Simulation summary

Ni5Pt2Cu (I4/mmm, No. 139); r2SCAN; unscreened plasma energy of free electrons: 5.74 eV; least unscreened plasma energy over polarisations: 5.21 eV; plasmonic quality −ε1/ε2 at 633 nm: 0.83; sunlight absorbed by an opaque piece: 26 %; daylight through a 10 nm film: 22 %; width of hyperbolic range: 0.00 eV
SrPd3Sn (Imma, No. 74); r2SCAN; unscreened plasma energy of free electrons: 3.70 eV; least unscreened plasma energy over polarisations: 3.51 eV; sunlight absorbed by an opaque piece: 44 %; daylight through a 10 nm film: 27 %; width of hyperbolic range: 0.00 eV; mean interband ε2 from 800 to 2500 nm: 26
Ta3V3B4 (Amm2, No. 38); r2SCAN; unscreened plasma energy of free electrons: 4.15 eV; least unscreened plasma energy over polarisations: 3.85 eV; lowest plasmon: 23.21 eV; sunlight absorbed by an opaque piece: 43 %; daylight through a 10 nm film: 22 %; width of hyperbolic range: 0.00 eV
GdAg2 (I4/mmm, No. 139); r2SCAN; unscreened plasma energy of free electrons: 4.00 eV; lowest plasmon: 10.52 eV; plasmonic quality −ε1/ε2 at 633 nm: 0.00; sunlight absorbed by an opaque piece: 47 %; daylight through a 10 nm film: 26 %; mean interband ε2 from 800 to 2500 nm: 18
Mg2HfPd3 (P4/mmm, No. 123); r2SCAN; unscreened plasma energy of free electrons: 6.01 eV; least unscreened plasma energy over polarisations: 5.82 eV; lowest plasmon: 12.58 eV; plasmonic quality −ε1/ε2 at 633 nm: 0.64; sunlight absorbed by an opaque piece: 33 %; daylight through a 10 nm film: 42 %
Y4As3Te (P63/mmc); r2SCAN+rVV10; unscreened plasma energy of free electrons: 2.81 eV; least unscreened plasma energy over polarisations: 1.20 eV; lowest plasmon: 16.30 eV; interband onset: 0.46 eV; sunlight absorbed by an opaque piece: 64 %; daylight through a 10 nm film: 49 %
AgSnTeSe (R-3m, No. 166); r2SCAN+rVV10; unscreened plasma energy of free electrons: 3.41 eV; least unscreened plasma energy over polarisations: 2.66 eV; lowest plasmon: 14.41 eV; sunlight absorbed by an opaque piece: 60 %; daylight through a 10 nm film: 32 %; width of hyperbolic range: 0.00 eV
Zr3Pt4Si4 (Immm); r2SCAN; unscreened plasma energy of free electrons: 1.74 eV; least unscreened plasma energy over polarisations: 1.46 eV; lowest plasmon: 19.45 eV; sunlight absorbed by an opaque piece: 50 %; daylight through a 10 nm film: 25 %; width of hyperbolic range: 0.00 eV
LaNi2PN (Cmcm, No. 63); r2SCAN; unscreened plasma energy of free electrons: 3.30 eV; least unscreened plasma energy over polarisations: 3.09 eV; lowest plasmon: 14.90 eV; sunlight absorbed by an opaque piece: 49 %; daylight through a 10 nm film: 40 %; width of hyperbolic range: 0.00 eV
Ti3Ir3Ge2Si (P-62m); r2SCAN; unscreened plasma energy of free electrons: 2.43 eV; least unscreened plasma energy over polarisations: 1.75 eV; lowest plasmon: 21.54 eV; sunlight absorbed by an opaque piece: 48 %; daylight through a 10 nm film: 20 %; width of hyperbolic range: 0.00 eV
La2PtGa8 (P4/mmm); r2SCAN; unscreened plasma energy of free electrons: 4.60 eV; least unscreened plasma energy over polarisations: 2.99 eV; lowest plasmon: 13.56 eV; plasmonic quality −ε1/ε2 at 633 nm: 0.19; sunlight absorbed by an opaque piece: 32 %; daylight through a 10 nm film: 15 %
Y4Pd5Pt (C2/m, No. 12); r2SCAN; unscreened plasma energy of free electrons: 3.56 eV; least unscreened plasma energy over polarisations: 3.10 eV; lowest plasmon: 10.47 eV; plasmonic quality −ε1/ε2 at 633 nm: 0.22; sunlight absorbed by an opaque piece: 43 %; daylight through a 10 nm film: 33 %